{"compound": "ordered Sn0.5Ge0.5InP2", "space_group": "Fmm2, orthorhombic", "method": "PET-OMAD-S (machine-learned potential)", "Hill shear modulus [GPa]": 26.07, "E_VRH [GPa]": 66.99, "VRH Poisson's ratio": 0.285, "longitudinal sound speed in the polycrystalline material [km s⁻¹]": 4.256, "transverse sound velocity vt of the polycrystalline aggregate [km s⁻¹]": 2.334, "elastic Debye temperature θD [K]": 270.0}
{"compound": "MgBH5", "space_group": "C2/c, monoclinic", "method": "DFT-PBEsol", "hole conductivity effective mass (directional harmonic mean) [m_0]": 1.321}
{"compound": "AlCu9NiIr", "space_group": "P3m1, trigonal", "method": "hybrid DFT (HSE06)", "mean density of states in a window of roughly ±0.4 eV centred on EF [states/eV per atom]": 0.316}
{"compound": "ZnIrCrTi", "space_group": "F-43m, cubic", "system": "-3% [001] uniaxial strain", "method": "WC", "mean density of states in a window of roughly ±0.2 eV centred on EF [states/eV per atom]": 0.275, "average electron speed at the Fermi level [10⁵ m/s]": 2.166, "spin polarization P close to the Fermi level [%]": -66.39, "highest spin moment of any atom [μB]": 2.611, "magnetocrystalline anisotropy energy (MAE, easy axis positive) [meV atom⁻¹]": -0.119, "magnetocrystalline anisotropy energy density (positive for an easy axis) [MJ/m³]": -1.398}
{"compound": "NiMn3", "space_group": "P-4m2, tetragonal", "system": "at the lattice parameters of Mn3Rh", "method": "BEEF-vdW", "mean density of states in a window of roughly ±0.4 eV centred on EF [states/eV per atom]": 1.157, "highest spin moment of any atom [μB]": 2.594}
{"compound": "Be3Cd3SSe5", "space_group": "Cm, monoclinic", "method": "DFT (r2SCAN)", "CBM effective mass [m_0]": 0.19}
{"compound": "TaNb2Si2", "space_group": "P4/mbm", "system": "+1.6% biaxial strain in the (110) plane", "method": "DFT (r2SCAN)", "lattice parameter a [Å]": 6.727, "unit cell dimension c [Å]": 3.559, "density ρ [g/cm³]": 8.725, "average nearest-neighbor distance [Å]": 2.542, "shortest Si nearest-neighbour distance [Å]": 2.407, "largest Si–ligand distance in the first coordination shell [Å]": 2.716}
{"compound": "PdCuAuIn", "space_group": "Pmmm", "system": "at 1.5 GPa", "method": "DFT-PBEsol", "mean density of states in a window of roughly ±0.2 eV centred on EF [states/eV per atom]": 0.357, "average electron speed at the Fermi level [10⁵ m/s]": 7.718}
{"compound": "SrSb2", "space_group": "P21/m", "method": "DFT (r2SCAN)", "mean density of states in a window of roughly ±0.4 eV centred on EF [states/eV per atom]": 0.164}
{"compound": "Ga2STe2", "space_group": "C2/m", "system": "+1.2% shear strain between [001] and [010]", "method": "DFT (LDA)", "hole conductivity effective mass (directional harmonic mean) [m_0]": 0.390}
{"compound": "AgPt2Cr", "space_group": "P4/mmm, tetragonal", "method": "DFT (r2SCAN)", "theoretical energy gap [eV]": 0.00}
{"compound": "Zr5Te4", "space_group": "I4/m, tetragonal", "system": "uniaxially strained by +3% along [100], zero transverse strain", "method": "MS-PBEl", "mean density of states in a window of roughly ±0.2 eV centred on EF [states/eV per atom]": 0.638}
{"compound": "In2Au2Pd", "space_group": "P-3m1, trigonal", "system": "at the lattice parameters of CoAu2In2", "method": "DFT (r2SCAN)", "average nearest-neighbor distance [Å]": 2.730, "average distance from the Pd site to its 6 nearest neighbors [Å]": 2.808}
{"compound": "CuGe2O5", "space_group": "P-1, triclinic", "system": "at the lattice parameters of CdGe2O5", "method": "revPBE0", "highest spin moment of any atom [μB]": 0.784}
{"compound": "AlSn3La12", "space_group": "P4/mmm, tetragonal", "system": "at the lattice parameters of La12Zn3Al", "method": "DFT-PBEsol", "mean density of states in a window of roughly ±0.4 eV centred on EF [states/eV per atom]": 1.133}
{"compound": "Al3NiCoRu", "space_group": "P-3m1, trigonal", "system": "P-3m1 chemical order, 0% hetero-pairs", "method": "DFT-PBEsol", "mean density of states in a window of roughly ±0.4 eV centred on EF [states/eV per atom]": 0.457, "relative energy vs. P3m1 ordering [meV atom⁻¹]": 1.344}